DFT results

According to ωB97X-D3(BJ), gaseous SiFBrI (name: bromofluoroiodosilyl radical) has a Hirshfeld spin population on the Br atom of 0.13 and a Hirshfeld spin population on the I atom of 0.18.
At the ωB97X-D3(BJ) level, gaseous Ru(allyl)Br(CO)⁺ (doublet, cation of: (allyl)bromo(carbonyl)ruthenium) shows a Hirshfeld spin population on the Br atom of 0.17 and a Hirshfeld spin population on the carbonyl ligand of 0.00.